1. Co₄CuAl₁₂ (space group C2/m, no. 12): DFT (r2SCAN) per-atom electron population of the occupied Co(3d) states 8.1, DOS-weighted average of E − EF over occupied Co 3d states -2.12 eV, per-atom electron population of the occupied Cu(3d) states 9.7, DOS-weighted average of E − EF over occupied Cu 3d states -4.06 eV, per-atom electron population of the occupied Al(3p) states 2.2, DOS-weighted average of E − EF over occupied Al 3p states -4.42 eV
2. BaMgZn₄Al₂ (space group R3̄m, no. 166): DFT (r2SCAN) atomic volume 21 Å^3/atom
3. CoRuS₄ (space group P2₁/c, no. 14): DFT (r2SCAN) maximum ρλ over the transport axes 66.5 ×10⁻¹⁶ Ω m², spin polarisation of the current 100 %
4. Fe2P-type Pt₂Ge: DFT (r2SCAN) ε′(633 nm) 3.8, absorptive part ε2 of the complex permittivity for 633 nm light 32
5. strontium vanadate chlorapatite (Sr₅V₃O₁₂Cl): DFT (r2SCAN) me* in the ab plane 24 m_0, electron m* (∥ c) 7.9 m_0
6. Ca2Ag2Au (space group C2/m): DFT (r2SCAN) reflectivity for light of wavelength 450 nm 60 %, reflectivity for light of wavelength 550 nm 62 %, reflectivity for light of wavelength 633 nm 60 %, reflectivity for light of wavelength 650 nm 60 %
7. Na₄NpO₂(CO₃)₃ (space group Cc, no. 9): r2SCAN+U atomic volume 12 Å^3/atom
8. Ga2SeS2 (space group I41md): r2SCAN+rVV10 me* in the ab plane 0.48 m_0, electron m* (∥ c) 0.54 m_0
9. CsRbCO₃ (space group C2/c, no. 15): DFT (r2SCAN) atomic volume 19 Å^3/atom
10. La3Ru4P4 (space group Immm): DFT (r2SCAN) B0 138 GPa
11. SrIn₇ (space group Fm3̄m, no. 225): DFT (r2SCAN) strontium electric field gradient (Vzz) 0.00 ×10²¹ V/m²
12. SrAg₄Ga₂ (space group Cmmm, no. 65): DFT (r2SCAN) ε2 at 3 eV excluding the intraband (Drude) term 5.9, ε2 at 5 eV excluding the intraband (Drude) term 4.8
13. LaFe₁₀Si₂ (space group Immm, no. 71): DFT (r2SCAN) site-resolved magnetic moment (La) -0.28 μ_B, site-resolved magnetic moment (Si) -0.11 μ_B
14. Sc3RuIn (space group Fmmm): DFT (r2SCAN) volume-normalised absorption cross-section of a small spherical particle in water over 400–700 nm 15 μm²/μm³, volume-normalised absorption cross-section of a small spherical particle in water over 700–1350 nm 5.8 μm²/μm³
15. SrRhIrAs₂ (space group I4̄m2, no. 119): DFT (r2SCAN) volume-normalised absorption cross-section of a small spherical particle in water over 400–700 nm 18 μm²/μm³, volume-normalised absorption cross-section of a small spherical particle in water over 700–1350 nm 9.2 μm²/μm³
16. MgTi₄Ir₅ (space group P4/mmm, no. 123), 193Ir nuclear gamma resonance (NGR) spectrum: DFT (r2SCAN) mean IS (vs. metallic Ir) 1.14 mm/s
17. FeCoB₂ (space group Pmc2₁, no. 26): DFT (r2SCAN) maximum ρλ over the transport axes 80.8 ×10⁻¹⁶ Ω m²
18. ScCu₄Sn (space group F4̄3m, no. 216): DFT (r2SCAN) calculated VBM–CBM gap 0.0 eV
19. CsCoRe2O8 (space group C2/m): hybrid DFT (HSE06) calculated VBM–CBM gap 0.7 eV
20. Zr2Pt2GaBi (space group I-42d): r2SCAN shifted to the HSE06 gap RI (long-wavelength limit) 4.14, electronic dielectric constant 17.2, real refractive index (589 nm) 5.78, long-wavelength birefringence 0.009, optical birefringence at 589 nm 0.232, energy at which direct absorption first reaches 1 per micrometre 1.61 eV
21. Pb₃Po₂Br₂ (space group C2/m, no. 12): r2SCAN+rVV10 shifted to the HSE06 gap calculated blueshift of the absorption onset from the bandgap 0.17 eV, energy at which direct absorption first reaches 10 per micrometre 1.92 eV
22. Au2RhIn (space group P4/mmm): DFT (r2SCAN) (remark: metallic, and in good metals electrons carry most of the heat) K/μ 3.00, longitudinal speed of sound 3.95 km s⁻¹, S-wave velocity VS 1.90 km s⁻¹, mean sound speed 2.14 km s⁻¹, T_Debye 247 K, lower limit of lattice thermal conductivity 0.65 W/m-K
23. Ta₇Nb₅ (space group Immm, no. 71): DFT (r2SCAN) per-atom electron population of the occupied Ta(5d) states 4.0, DOS-weighted average of E − EF over occupied Ta 5d states -1.65 eV, per-atom electron population of the occupied Nb(4d) states 4.3, DOS-weighted average of E − EF over occupied Nb 4d states -1.69 eV
24. Ru2VIn (space group P4/mmm), 99Ru Mössbauer spectrum: DFT (r2SCAN) δIS (Ru, rel. to Ru metal) -0.29 mm/s, quadrupole coupling eQV_zz at the Ru site -0.04 mm/s, ruthenium electric field gradient (Vzz) -0.51 ×10²¹ V/m², Ru quadrupolar asymmetry parameter ηQ 0.00